Relaxed structures from a DFT study of a recoiling Mo atom in MoS2; 2H polytype, bonded to 6 S, 150-atom cell at 0 K, at r2SCAN+rVV10's lattice, 48° from pointing at a bonded neighbour, on a line that passes 0.2 Å from the S atom 4.7 Å ahead

They can include metastable forms, forms that only their symmetry keeps from distorting, and reference structures, such as a clean host or a free molecule. Many lattices were held, and may come from another functional. Learned potentials proposed many of the starting structures, and made any amorphous part.

A supercell after a recoil (50 Mo and 100 S atoms), relaxed in r2SCAN:
150
Lattice="6.3464 5.4961 -12.4355 1.5866 8.2442 12.4355 15.8659 0 0" pbc="T T T"
S 11.097 6.423 -10.76
S 14.269 6.417 -10.786
S 17.439 6.423 -10.77
S 20.672 6.47 -10.585
S 7.847 6.482 -10.54
Mo 7.948 4.576 -9.175
Mo 11.113 4.584 -9.207
Mo 14.271 4.587 -9.228
Mo 17.43 4.585 -9.214
Mo 20.597 4.575 -9.188
Mo 9.55 7.328 -9.199
Mo 12.699 7.339 -9.225
Mo 15.843 7.339 -9.229
Mo 18.99 7.334 -9.217
S 9.553 3.623 -7.651
S 18.993 3.629 -7.659
S 12.698 3.666 -7.666
S 15.848 3.667 -7.669
S 11.158 6.415 -7.653
S 14.273 6.419 -7.674
S 17.392 6.417 -7.662
S 6.336 3.637 -7.639
S 8.245 6.24 -7.377
S 20.326 6.257 -7.42
Mo 6.351 7.303 -6.921
S 6.346 7.297 -4.556
S 4.747 4.558 -4.525
S 7.932 4.559 -4.522
S 11.104 4.578 -4.531
S 14.273 4.58 -4.533
S 17.442 4.577 -4.532
S 9.533 7.331 -4.521
S 12.692 7.331 -4.531
S 15.855 7.328 -4.533
S 19.015 7.328 -4.527
S 7.939 10.088 -4.536
S 11.102 10.078 -4.531
S 14.273 10.077 -4.536
S 17.447 10.077 -4.536
S 20.614 10.086 -4.539
Mo 3.161 3.657 -2.975
Mo 6.34 3.663 -2.967
Mo 9.519 3.657 -2.975
Mo 12.691 3.661 -2.979
Mo 15.858 3.661 -2.979
Mo 4.732 6.393 -2.988
Mo 7.951 6.394 -2.982
Mo 11.109 6.412 -2.976
Mo 14.274 6.411 -2.979
Mo 17.439 6.41 -2.979
Mo 6.343 9.176 -3.002
Mo 9.515 9.16 -2.975
Mo 12.69 9.162 -2.979
Mo 15.86 9.161 -2.983
Mo 19.036 9.16 -2.981
S 6.339 7.326 -1.465
S 3.161 1.826 -1.42
S 6.341 1.827 -1.422
S 9.519 1.826 -1.424
S 12.695 1.829 -1.424
S 15.859 1.831 -1.425
S 4.744 4.578 -1.419
S 7.935 4.576 -1.417
S 11.106 4.577 -1.425
S 14.275 4.577 -1.424
S 17.439 4.577 -1.422
S 9.52 7.325 -1.422
S 12.692 7.33 -1.425
S 15.858 7.331 -1.427
S 19.029 7.325 -1.428
S 7.921 10.08 -1.432
S 11.102 10.08 -1.426
S 14.277 10.079 -1.428
S 17.449 10.078 -1.431
S 20.629 10.079 -1.436
S 6.335 3.673 1.649
S 9.51 3.674 1.647
S 4.755 6.418 1.647
S 7.926 6.423 1.645
S 11.097 6.421 1.645
S 14.267 6.438 1.647
S 12.686 9.179 1.648
S 15.859 9.18 1.65
S 19.032 9.177 1.646
S 3.15 3.647 1.672
S 12.695 3.655 1.662
S 15.855 3.7 1.697
S 17.451 6.436 1.65
S 6.346 9.178 1.651
S 9.508 9.18 1.652
S 11.086 11.931 1.688
S 14.27 11.921 1.657
S 17.444 11.92 1.655
S 20.63 11.927 1.682
S 7.93 11.968 1.701
Mo 4.759 4.594 3.209
Mo 7.924 4.592 3.198
Mo 11.088 4.595 3.204
Mo 14.245 4.629 3.185
Mo 17.466 4.629 3.189
Mo 6.34 7.34 3.197
Mo 9.511 7.341 3.197
Mo 12.68 7.353 3.2
Mo 15.858 7.356 3.204
Mo 19.038 7.353 3.2
Mo 7.926 10.083 3.219
Mo 11.104 10.075 3.211
Mo 14.274 10.09 3.205
Mo 17.444 10.089 3.204
Mo 20.614 10.075 3.208
S 7.925 6.425 4.748
S 3.183 3.698 4.767
S 6.347 3.682 4.756
S 9.504 3.681 4.753
S 12.665 3.696 4.758
S 15.857 3.893 4.821
S 4.758 6.431 4.753
S 11.093 6.429 4.751
S 14.257 6.46 4.753
S 17.46 6.462 4.753
S 6.336 9.158 4.759
S 9.514 9.158 4.76
S 12.69 9.168 4.76
S 15.86 9.178 4.76
S 19.029 9.17 4.758
S 3.171 7.332 7.902
S 6.34 7.33 7.903
S 9.515 7.33 7.901
S 12.688 7.332 7.899
S 15.864 7.334 7.896
S 4.752 10.073 7.906
S 7.927 10.077 7.91
S 11.103 10.073 7.905
S 14.275 10.077 7.9
S 17.448 10.077 7.899
Mo 14.277 6.417 9.449
Mo 1.584 6.418 9.453
Mo 4.754 6.415 9.457
Mo 7.928 6.413 9.454
Mo 11.104 6.414 9.452
Mo 3.165 9.161 9.456
Mo 6.339 9.159 9.46
Mo 9.516 9.159 9.458
Mo 12.692 9.16 9.456
Mo 15.863 9.162 9.452
S 3.167 7.334 11.012
S 6.341 7.328 11.01
S 9.516 7.326 11.006
S 12.692 7.328 11.005
S 15.862 7.335 11.008
